First-principles data

[r2SCAN+rVV10 with HSE06 band edges] tetragonal BST50 (110) [perovskite (100)] on top of cubic barium magnesium tungstate (100): VBO (BaSrTi2O6 − Ba2MgWO6) = 0.48 eV, CBO (BaSrTi2O6 − Ba2MgWO6) = -0.50 eV
[HSE06 + SOC] AlSb0.3125As0.6875/GaSb0.6875P0.3125 interface, pseudomorphic on AlAs0.5625Sb0.4375(001): VBO (AlSb0.3125As0.6875 − GaSb0.6875P0.3125) = -0.602 eV, computed bandgap of AlSb0.3125As0.6875 = 1.524 eV
[r2SCAN+rVV10] I4/mmm Sr4P2O(001) on Pnma SrY2O4(001): W_sep = 0.84 J/m^2, shortest film–substrate distance = 2.48 Å, interfacial dipole energy = 0.03 eV
[r2SCAN+rVV10] P4/mmm CoPt(100) on Cmcm Ta3N5(001) (remark: this method failed a lab check: work of separation): W_sep = 2.76 J/m^2
[a dielectric-dependent hybrid + SOC] strontium titanate/PbTi0.5Hf0.5O3 interface, pseudomorphic on SrTiO3(001) (remark: this method failed a lab check: barrier for electrons): CBO (PbTi0.5Hf0.5O3 − SrTiO3) = 0.505 eV
[r2SCAN with HSE06 band edges] TiCu on top of cadmium sulfide (0001) (remark: this method failed its lab check): barrier height Φ_Bn = -0.22 eV, barrier height Φ_Bp = 2.38 eV
[r2SCAN+rVV10] I222 Ag2BaSnSe4(010) on F-43m ZnSe(111)A: W_sep = 0.73 J/m^2, shortest film–substrate distance = 2.44 Å, interfacial dipole energy = -0.20 eV
[r2SCAN+rVV10] cubic cobalt aluminide (100) on cubic germanium telluride (100) (remark: this method failed a lab check: work of separation): W_sep = 3.57 J/m^2
[r2SCAN+rVV10 with HSE06 band edges] bilayer with zirconium disulfide on top of WSeTe (remark: unreliable, as it has next to no gap): CBO (ZrS2 − WSeTe) = -1.318 eV
[r2SCAN with HSE06 band edges] platinum on top of Cd2SeTe (110) (remark: this method failed a lab check: a barrier's change between two contacts on one III–V crystal; this method failed a lab check: a barrier's change between two nitrides or other such compounds on Si or Ge): barrier height Φ_Bn = -0.12 eV, barrier height Φ_Bp = 1.22 eV
[r2SCAN with HSE06 band edges] La3Se4 on Si(001) (remark: this method failed its lab check): barrier height Φ_Bn = 0.15 eV, barrier height Φ_Bp = 0.97 eV
[DFT (r2SCAN)] F as an interstitial at the interface of TiSi(010) on Si(110), 1.59×10¹⁴ per cm² (remark: another sort of site lies lower; an idealized interface; this method failed its lab check): barrier height for electrons (Φ_B,n) = 0.36 eV, p-type Schottky barrier height = 0.42 eV